We ran DFT-PBEsol on RbCuS (space group Cmcm) and found that its average volume per atom is 33 Å^3/atom.
We ran vdW-DF-C09 on rhombohedral SrCaO2 (space group R-3m) and found that its hole conductivity effective mass (directional harmonic mean) is 0.810 m_0, its G_Hill is 73.42 GPa, its Young's modulus E in the Hill approximation is 180.1 GPa, its C11 is 201.4 GPa and its C12 is 60.45 GPa.